First-principles data

When Ag₃Pt (Pm3̄m) is calculated with DFT-PBE, the DOS near E_F (about ±0.4 eV) is 0.296 states/eV per atom and the mixing energy relative to Ag and Pt in the Fm3̄m structure is 9.973 meV per atom.
When ZrTiN₂ (R3̄m) is calculated with DFT-PBE, the DOS near E_F (about ±0.4 eV) is 0.398 states/eV per atom.
We ran RPBE on H_N in Ta₂CN (Pmma) (on 1 of 8 sublattice sites) and found that its DOS near E_F (about ±0.4 eV) is 0.474 states/eV per atom.
When Y_Li (site 1 of 2) in 9R Li (R3̄m) (on 1 of 48 sublattice sites) is calculated with DFT-PBE, the DOS near E_F (about ±0.4 eV) is 0.506 states/eV per atom.
We ran DFT (LDA) on neutral v_Na (14-fold site) in NaPt₃B (P6/mmm) (calculated in a cell of 30 atoms) and found that its DOS near E_F (about ±0.4 eV) is 0.303 states/eV per atom.
When neutral C_Si (site 3 of 4) in TaSi₄C₅ (P3m1) (calculated in a cell of 40 atoms) is calculated with DFT-PBEsol, the DOS near E_F (about ±0.4 eV) is 0.187 states/eV per atom.
When IrPt (R3̄m) is calculated with DFT (LDA), the DOS near E_F (about ±0.4 eV) is 1.255 states/eV per atom.
When NbW₂MoS₈ (P3m1) is calculated with PBE+D3(BJ) (remark: doubtful), the DOS near E_F (about ±0.4 eV) is 0.187 states/eV per atom.